Calculated properties

According to PET-OMat-S (machine-learned potential), ordered In0.2Al0.8As0.8Sb0.2 (space group No. 119) has a formation energy of -0.34 eV/atom.
According to LDA, PbB2F8 (space group No. 164) (remark: doubtful: it includes the strain energy of another functional's geometry) has a formation energy of -2.92 eV/atom.
According to r2SCAN, TiAg5 (space group No. 123) has a formation energy of 0.02 eV/atom.
At the PBEsol level, ordered Cd0.5Zn0.5S0.25Se0.75 (space group No. 156) shows a formation energy of -0.61 eV/atom.
According to r2SCAN+D3(BJ), Cu2SO4 (space group P2/c) has a formation energy of -0.91 eV/atom. Experiment gives Cu2SO4 (Fddd) a formation enthalpy of -748 kJ/mol (298.15 K).
According to r2SCAN+SOC, Pb4Rh2Au2CN (space group No. 139) (remark: doubtful: it includes the strain energy of another functional's geometry) has a formation energy of 0.46 eV/atom.
At the rSCAN level, BaAu2F12 (space group No. 115) (remark: doubtful: it includes the strain energy of another functional's geometry) shows a formation energy of -1.69 eV/atom.
At the r2SCAN level, LiIn2S3I (space group No. 8) shows a formation energy of -0.96 eV/atom.
According to r2SCAN, InGeSb (space group P63mc) has a formation energy of 0.09 eV/atom.
At the HSE06 level, PtAlNi (space group No. 156) shows a formation energy of -0.43 eV/atom.
At the r2SCAN level, W2ZrPd4Ge2Si2 (space group No. 71) shows a formation energy of -0.33 eV/atom.
At the optB86b-vdW level, LiLuPtGe (space group No. 216) shows a formation energy of -0.84 eV/atom.